First-principles data

r²SCAN+rVV10 gives GaMe3 adsorbed on fluorinated monoclinic ZrO2(001), with 7.5 bridging F per nm² (coverage 0.93 × 10¹⁴ cm⁻², molecular state) (remark: not checked against measurements) an adsorption energy (negative if bound) of -1.06 eV.